low-density amorphous InGaZnO4 (5.53 g/cm³), defect-free | r2SCAN meta-GGA (remark: such values missed their lab check; a learned potential made the glass) | mean size of the quadrupole coupling C_Q of ¹⁷O (mean over 8 quenched samples): 3.87 MHz | mean size of the quadrupole coupling C_Q of ¹⁷O (lowest of 8 quenched samples): 3.72 MHz | mean size of the quadrupole coupling C_Q of ¹⁷O (highest of 8 quenched samples): 4.01 MHz | scatter (1σ) of the mean size of the quadrupole coupling C_Q of ¹⁷O (over 8 quenched samples): 0.13 MHz | mean size of the quadrupole coupling C_Q of ⁶⁷Zn (mean over 8 quenched samples): 23.7 MHz | mean size of the quadrupole coupling C_Q of ⁶⁷Zn (lowest of 8 quenched samples): 21.3 MHz